Computed values

[GFN1-xTB (tight binding)] Sn3Si4Ge7 [R3m], +1% biaxial strain in the (0001) plane: energy relative to the unstrained cell = 1.898 meV/atom, mean in-plane stress, positive in tension = 1.229 GPa
[r2SCAN+D3(BJ)] ordered Sn₀.₅Ge₀.₅Se₂ [P3̄m1, No. 164], ε_biax = +1% in the (0001) plane: energy relative to the unstrained cell = 2.035 meV/atom, mean in-plane stress, positive in tension = 1.355 GPa